Simulation summary

Crystal, Space group, Case, Method, AMSET input static dielectric constant ε_0, Effective energy of the polar optical phonons [meV]
rhombohedral La2GeI2, R-3m, "temperature: 900, bands: hse06, carriers: electrons, doping: 19", phonons at Γ and the response to a field (r2SCAN+D4), 24.8, 21
hexagonal CsPbAs, P63mc, -, phonons at Γ and the response to a field (r2SCAN+rVV10), 12.6, 15
tetragonal RbTlCu2O2, P-4m2, "temperature: 300, bands: hse06, carriers: holes, doping: 19", phonons at Γ and the response to a field (r2SCAN+U), 8.6, 23
rhombohedral Cu3Au3Ta2Te8, R3m, "temperature: 600, bands: hse06, carriers: holes, doping: 19", phonons at Γ and the response to a field (r2SCAN), 9.5, 12
orthorhombic CsInSb4, Pnma, "temperature: 600, bands: hse06, carriers: electrons, doping: 19", phonons at Γ and the response to a field (r2SCAN), 11.9, 11
orthorhombic CuNbMoTe4, Pbcm, "temperature: 600, bands: hse06, carriers: holes, doping: 19", phonons at Γ and the response to a field (r2SCAN), 18.6, 23
rhombohedral PbBi2Te4, R-3m, "temperature: 600, bands: hse06, carriers: holes, doping: 19", phonons at Γ and the response to a field (r2SCAN+rVV10), 69.1, 16
trigonal K2SnSbCl, P3m1, "temperature: 300, bands: hse06, carriers: electrons, doping: 19", phonons at Γ and the response to a field (r2SCAN+rVV10), 8.7, 22
rhombohedral AgBiTeSe, R3m, "temperature: 300, bands: hse06, carriers: holes, doping: 19", phonons at Γ and the response to a field (r2SCAN+rVV10), 77.3, 15
tetragonal ordered Hg0.5Zn0.5As2, P41, "temperature: 600, bands: hse06, carriers: electrons, doping: 19", phonons at Γ and the response to a field (r2SCAN+rVV10), 15.0, 12
cubic Ag3TaTe4, P-43m, "temperature: 600, bands: hse06, carriers: holes, doping: 19", phonons at Γ and the response to a field (r2SCAN+rVV10), 7.2, 13
tetragonal NbP2S8, P-4n2, -, phonons at Γ and the response to a field (r2SCAN), 6.3, 42
NaTl6In7S14, R-3, "temperature: 600, bands: hse06, carriers: electrons, doping: 19", phonons at Γ and the response to a field (r2SCAN), 32.2, 26
Ba3BiN, P63/mmc, -, phonons at Γ and the response to a field (r2SCAN+rVV10), 32.0, 22
wurtzite BeTe, P63mc, "temperature: 900, bands: hse06, carriers: electrons, doping: 19", phonons at Γ and the response to a field (r2SCAN), 8.0, 61
tetragonal Ag2HgGeS4, I-42m, "temperature: 900, bands: hse06, carriers: holes, doping: 19", phonons at Γ and the response to a field (r2SCAN), 14.1, 16